Computed values

DFT (r2SCAN) run on GaAs (F-43m) with Cd on 6.25% of the Ga sites (1.4×10²¹ cm⁻³), periodic array of neutral dopants, at the undoped r2SCAN lattice (remark: the same calculation in HSE06 missed its lab check) finished: change from spin-orbit coupling in the optical effective mass (undoped host with as many holes in rigid bands) = 17 %
RPBE ΔSCF on r2SCAN+rVV10 geometries run on Cu(111) (clean surface), C atom (bonded to H and 2 C; one of 4 alike) of intact adsorbed benzotriazole, coverage 1.14 per nm² (remark: not checked against measurements) finished: core-level C 1s binding-energy shift (relative to C bonded to H and 2 C in gaseous benzotriazole, 1.38 and 1.40 Å from its heavy neighbours, after adding the adsorbate-free surface's work function) = -1.39 eV
PBEsol + Landauer transport run on Σ5 (310)[001] symmetric tilt grain boundary of Cu3Au-type Al3Sc with substitutional Mn on Sc sites, 0.95 solute atoms per nm² (remark: the same calculation in r2SCAN missed its lab check on pure metals' clean boundaries; what a magnetic solute adds depends strongly on the functional; may not be converged) finished: specific resistance of one spin channel alone (spin up) = 4.20 fΩ m², specific resistance of one spin channel alone (spin down) = 3.71 fΩ m²
r2SCAN+rVV10 run on 2×1-reconstructed (100) face of silicon with one hydrogen atom chemisorbed on every dimer atom, band of the bend of SiH bonded to three Si (16 modes per cell), 1.2 nm² cell finished: harmonic wavenumber (intensity-weighted mean) = 621 cm-1, harmonic wavenumber with D in place of H = 455 cm-1
r2SCAN-D4//ωB97X-D3(BJ) run on dissociative electron ionisation of isolated La(NH2)2 (products: La(NH2), NH2⁺, 2 e⁻) (remark: not checked against measurements) finished: thermochemical threshold energy at 0 K = 14.80 eV
HSE06 + a hydrogenic model with r2SCAN's band mass run on cubic SrTiO3, interstitial hydrogen atom (H_i) (remark: a lower state may be missing; the host's gap is unsure) finished: transition level above valence band (+1/0) = 3.33 eV, transition level below conduction band (+1/0) = 0.00 eV
DFT (r2SCAN) run on Al (space group Fm-3m), cleavage fracture on a (111) plane decorated with Os_Al substitutional defects, 3.63 Os per nm² or 1 per 4 primitive cells of the plane, neutral cell, cut between atomic planes 2.30 Å apart finished: rigid separation energy (at a rigid opening of 2.2 Å) = 2.126 J/m², rigid separation energy (rigidly separated, far apart) = 2.369 J/m²
RPBE//r2SCAN+rVV10 run on otherwise hydrogen-covered Si0.75Ge0.25(001)-(2×1) surface, epitaxially strained to the Si lattice parameter (−1.0%), reaction SiHCl3(g) → SiHCl2* + Cl* (dissociative adsorption) at the two atoms of one dimer (bare Si and bare Si), 2.36 nm² cell (remark: r2SCAN+rVV10 missed its lab check on barriers; one random arrangement of the alloy) finished: activation barrier (from the adsorbed state) = 0.30 eV, transition-state energy (relative to the separated reactants) = 0.47 eV, reverse barrier = 1.95 eV, overall barrier (largest rise from any state to a later one) = 0.47 eV
DFT (r2SCAN) run on V_O near the a-Al2O3/a-InGaZnO4 interface, 0.2 Å into the amorphous InGaZnO4 from interface 1, at a site bonded to 1 Al + 1 Ga + 1 Zn (remark: one site in one model; one charge is only metastable; the glass itself may hold the carrier; a lower structure may be missing; the same calculation in HSE06 missed its lab check) finished: transition level above valence band of amorphous InGaZnO4 (+2/+1) = 2.27 eV, transition level above valence band of amorphous InGaZnO4 (+2/0) = 1.75 eV
r2SCAN+rVV10 run on unmodified (001) face of monoclinic-phase HfO2, etch step *HfF + HF(g) → *HfF-F + H (on 1 O) (HF splitting its H-F bond; once the site has reacted with 1 HF), 1.06 nm² cell (remark: the surface is metastable, as it has a lower form) finished: zero-point correction to the adsorption energy before reaction = 0.07 eV, zero-point correction to the reaction energy (from the separated reactants to the product) = 0.12 eV
ωB97M-V//PBE0-D3(BJ) run on gas-phase reaction TiF4 + H2 → TiHF3 + HF (remark: not checked against measurements; the saddle lies below the separated products) finished: activation enthalpy at 298 K (one step, from separated reactants) = 178.9 kJ/mol, Gibbs energy of activation at 298 K and 1 bar (one step, from separated reactants) = 208 kJ/mol, Gibbs energy of activation at 500 K and 1 bar (one step, from separated reactants) = 230 kJ/mol, Gibbs energy of activation at 700 K and 1 bar (one step, from separated reactants) = 252 kJ/mol
r2SCAN+rVV10//rev-vdW-DF2 run on reaction Ni(dmap)2(g) → Ni(s) + 2 CH3N(CH3)CH2C(CH3)O(g) + H2(g), dmap: 1-dimethylamino-2-propoxide (remark: this method missed its lab check, putting depositions too far uphill) finished: electronic reaction energy = 1.39 eV, reaction free energy with each gas at 1 bar (200 °C) = -0.84 eV, reaction free energy with each gas at 1 bar (300 °C) = -1.24 eV, reaction free energy with each gas at 1 bar (400 °C) = -1.64 eV
LAK on r2SCAN geometries run on low-density amorphous structure of InGaZnO4 at 5.53 grams per cubic centimetre, O atom (bonded to 2 In and 1 Ga; 3.24 Å from the defect) at interstitial H (charge +1; as a hydroxyl; nearest metals In at 2.5 Å, Zn at 2.6 Å, In at 2.6 Å, Zn at 2.7 Å and Ga at 2.9 Å) (remark: such values missed their lab check; a learned potential made the glass; includes a lasting rearrangement of the glass) finished: quadrupole coupling C_Q of ¹⁷O = 4.30 MHz
RPBE//rev-vdW-DF2 run on NbP (space group I41md) (remark: not checked against measurements) finished: harmonic enthalpy of formation at 298 K (from solid Nb and black phosphorus) = -1.011 eV/atom
r2SCAN+rVV10 run on originally adsorbate-free bixbyite In2O3(111) following oxygen-to-bromine exchange (5.1 O removed per nm², 2 Br added per O removed), 1.78 nm² cell (remark: a rebuilt layer, which a real surface needn't reach) finished: number of broken back bonds in the cell = 4
ωB97M-V//ωB97X-D3(BJ) run on gas-phase reaction MoO2Br2 + Si(OH)(CH3)(OSiH3)2 → MoO(OSi(CH3)(OSiH3)2)(OH)Br2, second reactant: a molecular model of a silanol beside a methyl; surface modeled: a low-k organosilicate (remark: not checked against measurements; the new group bends back onto the metal, which a surface may not allow) finished: reaction enthalpy at 298 K = -30.0 kJ/mol, Gibbs energy of reaction at 100 °C and 1 bar = 51.6 kJ/mol, Gibbs energy of reaction at 200 °C and 1 bar = 73.4 kJ/mol, Gibbs energy of reaction at 300 °C and 1 bar = 95.0 kJ/mol, Gibbs energy of reaction at 400 °C and 1 bar = 116.3 kJ/mol
r2SCAN on r2SCAN+rVV10 geometries run on free-standing (11-20)-cut membrane of corundum-structured Ga2O3 (R-3c) comprising 3 cationic layers, indexed on a 5.0 × 5.0 × 13.4 Å cell, bare (remark: not checked against measurements; it may have no barrier to the lower form; only metastable) finished: surface energy (mean of both faces) = 1.67 J/m², energy relative to the bulk β (C2/m) phase = 702.6 meV per cation, magnitude of the difference between its faces' vacuum levels = 0.00 eV
HSE06 on r2SCAN geometries run on amorphous In-Ga-Zn oxide (In:Ga:Zn = 5:1:3), O atom (bonded to 3 In and 1 Zn; 2.79 Å from the defect) at an O vacancy (charge 0; the missing O was bonded to 3 In and 1 Zn; nearest metals Zn at 1.6 Å, In at 2.0 Å, In at 2.2 Å, In at 2.4 Å and In at 3.6 Å) (remark: such values missed their lab check; a learned potential made the glass; it may ionize in a larger cell) finished: quadrupole coupling C_Q of ¹⁷O = -1.91 MHz
rev-vdW-DF2 run on surface reaction CHCHCHCH(ads) + O(ads) → CHCHCHC(ads) + OH(ads) on Ru(0001) (remark: not checked against measurements) finished: reaction energy (each species adsorbed separately) = 0.37 eV
hybrid DFT (HSE06) run on BaPd2Sb2 (space group I4/mmm), r2SCAN structure (remark: without dispersion, so weakly bound layers or chains may lie too far apart) finished: product ρλ of resistivity and mean free path (constant mean free path, along a) = 17.8 ×10⁻¹⁶ Ω m², product ρλ of resistivity and mean free path (constant mean free path, along c) = 12.9 ×10⁻¹⁶ Ω m², product ρλ of resistivity and mean free path (constant mean free path, from the conductivity's mean over directions) = 15.8 ×10⁻¹⁶ Ω m²
LDA on PBEsol geometries run on IrAl (space group Pm-3m), randomly placed F atoms on Ir sites, 2.8 per 100 lattice sites, or 6% of the Ir sites (remark: many defects may have changed form on relaxing) finished: density of states at the Fermi level = 0.15 states/(eV atom)
PBEsol on HSE06 geometries run on zircon-type HfSiO4, hafnium vacancy (V_Hf), charge -3, spin 1/2, about Cs symmetry, nucleus: O with 1 Si at 1.61 Å and 2 Hf at 2.13 to 2.30 Å, 2.74 Å from the atom with the most spin, mean of 2 alike (remark: this charge is never the stable one; the sign means little, as η is near 1) finished: quadrupole coupling eQVzz/h of ¹⁷O = -2.30 MHz
ωB97M-V//ωB97X-D3(BJ) run on gaseous RuF2(NH2), name: amidodifluororuthenium (remark: a ground state's spin is unsure) finished: electronic energy of the quartet relative to the doublet = 0.10 eV
DFT (r2SCAN) run on SiC (space group P6_3mc), Ni substituting for Si at the C-core basal-plane 30° Shockley partial, 4H polytype, Burgers vector 1/3⟨1-100⟩, line along ⟨11-20⟩, glide plane (0001), core structure: glide set, with its core atoms paired along the line, one defect per 12.3 Å of line (remark: this method missed its lab check in Si) finished: binding energy to the dislocation (positive if they attract, Fermi level 0.44 eV above the valence band) = 1.55 eV, binding energy to the dislocation (positive if they attract, Fermi level 1.85 eV above the valence band) = 1.27 eV
DFT (r2SCAN) run on O vacancy with added H near the amorphous HfO2/amorphous InGa3Zn2O8 interface, 2.5 Å into the amorphous InGa3Zn2O8 from interface 1 (remark: one site in one model; shallow levels aren't counted; the passivant doesn't stay bonded at the defect; includes a wider rearrangement of the stack) finished: stable charge across the gap of amorphous InGa3Zn2O8 = 3 e
ωB97M-V//r2SCAN+rVV10 run on Si0.5Ge0.5(100)-(2×1) with one Cl per dimer atom, etch step (*Si)SiCl3 → *SiCl + SiCl2(g) (SiCl2 leaving; once the site has reacted with 2 HCl), 1.22 nm² cell (remark: r2SCAN+rVV10 missed its lab check on desorption; includes the strain of a crowded layer; one random arrangement of the alloy) finished: reaction energy (to the separated products) = 1.29 eV, desorption energy of the gaseous product = 0.20 eV
r2SCAN on r2SCAN+rVV10 geometries run on bare (110) face of RuAl, reacted SiH2Cl2 (split into ClSi (on Ru), 2 × H (on Ru) and Cl (on Al and Ru)), coverage 1.00 per nm² (remark: other products may be lower) finished: work function with the adsorbate = 4.95 eV
rev-vdW-DF2 run on W/1H-NbS2 free-standing monolayer with one S2 double vacancy, both S atoms of a column removed (one W atom), at the transition state for passing through finished: deformation energy of the sheet = 4.16 eV
ωB97M-V//ωB97X-D3(BJ) run on gaseous ReBr5⁺, doublet, cation of: rhenium pentabromide finished: electronic energy of the quartet relative to the doublet = 0.19 eV
DFT (r2SCAN) run on Σ25 (430)[001] symmetric tilt grain boundary in diamond-cubic C finished: radius of the largest interstitial hole, to the nearest nucleus = 1.70 Å
ωB97M-V/SMD//B3LYP-D4 run on the aqueous cleavage of the Zr-N bond of Zr(OH)3-NHZr(OH)3 (a cluster model of the oxidised surface of a nitride of Zr) by H2O2 (keeping its O-O bond), 3 further explicit waters, etchant at 1 mol/L, a path on which the metal first binds the new group (remark: this method missed its lab check; no saddle was found, so a constrained structure stands in for it; includes the metal's uptake of water; the metal may hold too few waters; forms with a further bridge, which can be much lower, were left out) finished: Gibbs energy of the first transition state relative to the separated reactants (Zr-O forms, 25 °C) = -104.5 kJ/mol, Gibbs energy of the fourth transition state relative to the separated reactants (Zr-N breaks, 25 °C) = -104.9 kJ/mol
optB88-vdW//rev-vdW-DF2 run on the reaction SiHBr* → SiBr* + H* on Si-terminated TaSi2(10-12) (remark: the same calculation in rev-vdW-DF2 missed its lab check; the surface itself rearranges) finished: activation barrier from the adsorbed reactant = 0.21 eV